## orthorhombic Br<sub>5</sub>CaK<sub>2</sub>Tl [No. 36]
r2SCAN+rVV10 results
average Bader volume of K: 22.6 Å³
average Bader volume of Tl: 34.7 Å³
average Bader volume of Ca: 13.9 Å³
average Bader volume of Br: 42.8 Å³

## orthorhombic Cu<sub>5</sub>Pd<sub>6</sub>Pt [No. 65]
r2SCAN results
average interband ε₂ between 800 and 2500 nm: 45

## monoclinic CLuNa<sub>2</sub>O<sub>7</sub>P [No. 11]
r2SCAN results
electron DOS mass m<sub>de</sub>: 0.58 mₑ
N<sub>c</sub> at 300 K: 1.1e+19 cm^-3
energy separation between the two lowest conduction bands: 1.15 eV
m<sub>h</sub>*: 17 mₑ
hole density-of-states effective mass: 16 mₑ
N<sub>v</sub> at 300 K: 1.6e+21 cm^-3

## Ir4Ga3Al [P4/mmm]
r2SCAN results
formation energy: -0.6 eV/atom

## orthorhombic BaInMg<sub>4</sub> [No. 63]
r2SCAN results
calculated energy gap: 0.0 eV

## monoclinic Ga<sub>2</sub>GeO<sub>6</sub>Sr [No. 15]
r2SCAN results
mean Bader effective charge Q<sub>B</sub> of Sr: 1.67 e
mean Bader effective charge Q<sub>B</sub> of Ga: 1.96 e
mean Bader effective charge Q<sub>B</sub> of Ge: 2.48 e
mean Bader effective charge Q<sub>B</sub> of O: -1.34 e

## LiCeBe2H8 [P-3]
r2SCAN shifted to the HSE06 gap results
refractive index perpendicular to the c axis at 589 nm: 1.88
refractive index along the c axis at 589 nm: 1.86

## Mg2PdZn5 [I4/mmm]
r2SCAN results
ε<sub>2</sub> at 0.5 eV excluding the intraband (Drude) term: 90
ε<sub>2</sub> at 0.75 eV excluding the intraband (Drude) term: 57
ε<sub>2</sub> at 1 eV excluding the intraband (Drude) term: 47
ε<sub>2</sub> at 1.25 eV excluding the intraband (Drude) term: 39
ε<sub>2</sub> at 1.5 eV excluding the intraband (Drude) term: 29
ε<sub>2</sub> at 2 eV excluding the intraband (Drude) term: 17

## orthorhombic B<sub>2</sub>FeRh<sub>3</sub>Ru<sub>2</sub>Ti<sub>2</sub> [No. 55]
r2SCAN results
n(Ti 3d) per atom summed over filled states: 2.7
mean energy of the filled titanium 3d states measured from the Fermi level: -2.48 eV
n(Fe 3d) per atom summed over filled states: 6.4
mean energy of the filled iron 3d states measured from the Fermi level: -3.87 eV
n(Ru 4d) per atom summed over filled states: 7.3
mean energy of the filled ruthenium 4d states measured from the Fermi level: -2.96 eV

## monoclinic B<sub>2</sub>H<sub>6</sub> [No. 14]
r2SCAN+rVV10 results
hole mass m<sub>h</sub> at 17 degrees from [10−1]: 3.3 mₑ
hole mass m<sub>h</sub> at 5 degrees from [101]: 5.6 mₑ
hole effective mass along [010]: 5.7 mₑ

## C22H28MgN2O10 [P-1]
r2SCAN+rVV10 shifted to the HSE06 gap results
long-wavelength refractive index: 1.74
optical permittivity ε<sub>opt</sub>: 3.04
refractive index n (λ = 589 nm): 1.81
long-wavelength Δn: 0.482
double refraction for 589 nm light: 0.577
Abbe value: 14

## Cu3SeS2 [Cmcm]
r2SCAN results
first-neighbor distance r(S–S): 2.12 angstrom
NN Cu–Se separation: 2.23 angstrom
NN Cu–S separation: 2.31 angstrom

## MgIn4Sn5 [P4/mmm]
r2SCAN results
volume-normalized absorption cross section of a small nanosphere in water (400–700 nm): 4.7 μm²/μm³
volume-normalized absorption cross section of a small nanosphere in water (700–1350 nm): 1.4 μm²/μm³

## Cs₂UBr₅F [Cm]
r2SCAN+U results
formation energy: -2.2 eV/atom

## tetragonal AuGa<sub>3</sub>La [No. 119]
r2SCAN results
V/N: 20 Å³ per atom

## tetragonal H<sub>4</sub>K<sub>5</sub>NS<sub>17</sub>Sn<sub>5</sub>Zn<sub>4</sub> [No. 119]
r2SCAN+rVV10 results
crystal density: 3.01 g/cm^3